DFT results

Hf_In-Li_Zn in indium gallium zinc oxide (space group P2/m) (ordered cation arrangement, most stable geometry at each charge q) was studied in DD-r2SCAN (remark: not checked against measurements), where its lowest principal value of the elastic dipole (positive if it expands the crystal) (charge 0) equals -6.0 eV, its middle principal value of the elastic dipole (positive if it expands the crystal) (charge 0) equals -4.5 eV and its highest principal value of the elastic dipole (positive if it expands the crystal) (charge 0) equals -1.8 eV.
Within RPBE ΔSCF on r2SCAN+rVV10 geometries, a surface Ru atom (bonded to H and 9 Ru; level with the adsorbate-free surface's top heavy atom; one of 2 alike) beside the adsorbed product of the step NH2* → NH* + H* (earlier: NH2 is adsorbed alone) on clean Ru(0001) surface (θ = 0.99 nm⁻²) (remark: the product may have lower forms) is found to have a core-level Ru 3d5/2 binding energy (from the Fermi level, calibrated to one measured line) of 279.72 eV and a core-level Ru 3d5/2 binding-energy shift (relative to the substrate's own line) of -0.28 eV.